Simulation summary

Calculations on the band of the antisymmetric deformation of CH3 bonded to Ru and Si (the lower in wavenumber of 2 such; 2 modes per cell) at the reacting site before the step Cl* + SiMe3* → SiMe3Cl (earlier: SiMe3Cl dissociates at its bond to Cl) on pristine Ru(0001) (simulation cell of 1.0 nm²) with r²SCAN+rVV10 (remark: such values missed their lab check in r2SCAN+rVV10) yield a harmonic band position averaged over modes with intensities as weights of 1328 cm⁻¹ and a harmonic frequency with H replaced by D of 954 cm⁻¹.